First-principles data

B3LYP gives HfTi2O6 (C2) a calculated smallest valence-to-conduction band gap at the same k-point of 5.816 eV. r2SCAN meta-GGA gives TaMo3S5Se3 (Pm) (+1.5% [001] uniaxial strain, lateral dimensions fixed) a density of electronic states g(E) within roughly 0.4 eV on either side of the Fermi level of 0.217 states/eV per atom. DFT-LDA predicts that rock-salt ZrN (Fm-3m) has a K0 of 284 GPa. When ZrN (Fm-3m) is measured, the bulk modulus is 249 GPa (cubic rocksalt). DFT (PBEsol) predicts that palladium nickel germanide (PdNiGe2) (Pmn2_1) ([001] axis strained uniaxially by +1%) has a largest Pd–ligand distance in the first coordination shell of 2.901 angstrom and an average transverse strain of -0.349 %.